GdPd2Ge2 (I4/mmm) | r2SCAN meta-GGA | shortest Ge–Ge bond length 2.43 Å | Pd–Ge nearest-neighbor distance 2.50 Å | Gd–Ge nearest-neighbor distance 3.25 Å
Pt3 Zn4 (#166) | r2SCAN meta-GGA | Pt–Zn nearest-neighbor distance 2.52 Å
half-Heusler LiAlSn | r2SCAN meta-GGA | Al–Sn nearest-neighbor distance 2.77 Å | Li–Al nearest-neighbor distance 2.77 Å
C32H26Mn2N4O10 (#2) | r2SCAN+rVV10 | H–O nearest-neighbor distance 0.98 Å | H–C nearest-neighbor distance 1.08 Å | C–O nearest-neighbor distance 1.24 Å | N–C nearest-neighbor distance 1.33 Å | shortest C–C bond length 1.36 Å | Mn–O nearest-neighbor distance 2.08 Å
Al1 Cu1 Mg1 (#38) | r2SCAN meta-GGA | Cu–Al nearest-neighbor distance 2.51 Å | Mg–Cu nearest-neighbor distance 2.84 Å
C4H3Br3N2 (#2) | r2SCAN+rVV10 | C–H nearest-neighbor distance 1.09 Å | C–N nearest-neighbor distance 1.32 Å | C–Br nearest-neighbor distance 1.85 Å
B2 Ir1 W2 (#127) | r2SCAN meta-GGA | shortest B–B bond length 1.80 Å | Ir–B nearest-neighbor distance 2.22 Å | W–B nearest-neighbor distance 2.45 Å
Ca12 Cu6 In1 (#204) | r2SCAN meta-GGA | shortest Cu–Cu bond length 2.37 Å | Ca–Cu nearest-neighbor distance 2.93 Å | Ca–In nearest-neighbor distance 3.60 Å